Computed values

Formula; Symmetry; Case; Theory; Remark; Result
SnGeSeS3; Pm; -; optB88-vdW; doubtful; hole mass (harmonic mean over directions) 0.742 m_e
CdZnTe2; P-4m2; -; r2SCAN meta-GGA; -; hole mass (harmonic mean over directions) 0.220 m_e
K3NaTe2O6; P-3; -; r2SCAN meta-GGA; -; "hole mass (harmonic mean over directions) 2.098 m_e; energy of mixing from K2TeO3 and Na2TeO3 in the P-3 structure 10.57 meV/atom"
A-type Y2O3; -; -; r2SCAN+D3(BJ)-ATM; -; hole mass (harmonic mean over directions) 0.952 m_e
HfSSe; Cm; two-dimensional (2D) nanosheet, 2L; GLLB-SC; -; hole mass (harmonic mean over directions) 0.251 m_e
CaSnTa2O7; Imma; -; DFT (PBEsol); -; hole mass (harmonic mean over directions) 0.880 m_e
Li2AlInW4O16; C2; -; DFT (PBE); doubtful; hole mass (harmonic mean over directions) 8.026 m_e
TiGeSi2O8; C2; -; r2SCAN meta-GGA; -; "hole mass (harmonic mean over directions) 2.582 m_e; highest zone-centre vibration of the computed cell 1120 cm⁻¹"